Computed values

* AlN (aluminum nitride), 2D sheet: PBE mean distance to the nearest neighbour 1.805 Å, height between the outermost atoms 0.000 Å, lattice constant a 3.126 Å, mean distance from the Al site to its 3 nearest neighbours 1.805 Å